First-principles data

MACE-MPA-0+D3(BJ) (machine-learned potential) gives CdI2-type HfSe2 (strained +1.5% in shear between [1-100] and [0001]) a wavenumber of the lowest-lying optical phonon at the Brillouin zone centre (negative if imaginary) of 121.1 cm⁻¹.

DFT-HSE06 gives Ga2STe2 (Imm2) a calculated band gap of 2.42 eV.

PET-MAD-S 1.6 (machine-learned potential) gives Ca2HfZrSbP3 (Pm) (+1% biaxial strain in the (001) plane) a volume per atom of 23.0 Å3/atom.

DFT-HSE06 gives Al2CO (I-42d) a calculated band gap of 2.85 eV.

MS-B86bl predicts that rhombohedral BiFeO3 (R3c) (-1% biaxial strain in the (10-10) plane) has a calculated E_g (direct) of 1.599 eV.

PET-OMat-S (machine-learned potential) gives AgCa2Pt3 (R-3m) a Voigt–Reuss–Hill shear modulus of 44.11 GPa, a VRH Young's modulus of 116.3 GPa, a C11 of 181.4 GPa, a C12 of 77.86 GPa, a C13 of 66.95 GPa and a C33 of 178.1 GPa.

DFT-r2SCAN gives CTi2Zr (C2/m) a density of states within about 0.2 eV of the Fermi energy of 0.870 states/eV per atom, a direction-averaged Drude plasma frequency of 3.561 eV and a bulk resistivity × MFP, directional mean of 12.56 10⁻¹⁶ Ω m².

OFR2 gives BaAgGa3 (I4mm) (+2.4% biaxial strain in the (001) plane) a volume per atom of 22.9 Å3/atom.

DFT-HSE06 gives Hf3ZrN4Se2 (Cm) a mass per unit volume of 9.303 g/cm3, an average nearest-neighbor distance of 2.283 Å, a cell parameter a of 14.66 Å, a lattice constant b of 3.615 Å, a c-axis length of 6.260 Å and an angle between the a and c axes of the conventional cell of 115.3 °.

DFT-HSE06 gives CsKCd2Cl4Br2 (I4/mmm) an orientationally averaged effective hole mass (harmonic average) of 0.550 m₀, a Voigt–Reuss–Hill shear modulus of 13.70 GPa, a VRH Young's modulus of 35.80 GPa, a highest Gamma-point phonon wavenumber of the calculated cell of 259.4 cm⁻¹, a ν_VRH of 0.307 and a longitudinal wave velocity of the polycrystalline aggregate of 3.606 km s⁻¹.

WC predicts that Rb2AgInF6 (Fm-3m) has a wavenumber of the lowest-lying optical phonon at the Brillouin zone centre (negative if imaginary) of -86.31 cm⁻¹.

DFT-r2SCAN predicts that Ba3CdSrZn (Amm2) has a density of states within about 0.4 eV of the Fermi energy of 0.925 states/eV per atom, a highest Gamma-point phonon wavenumber of the calculated cell of 104.1 cm⁻¹ and a mixing energy relative to Ba4ZnCd and Sr4ZnCd in the Cmmm structure of 2.167 meV/atom.

DFT-r2SCAN predicts that Lu4P3Sb (Cmmm) has an E_f of -1.60 eV/atom.

r2SCAN+D3(BJ)-ATM predicts that AlO4V (Fd-3m) has a volume per atom of 10.9 Å3/atom.

PBEsol+U predicts that Cd2HgMgSe4 (Pmm2) (remark: doubtful) has an orientationally averaged effective hole mass (harmonic average) of 0.157 m₀.

mBEEF gives CGa2NSc4 (P-3m1) a volume per atom of 16.7 Å3/atom.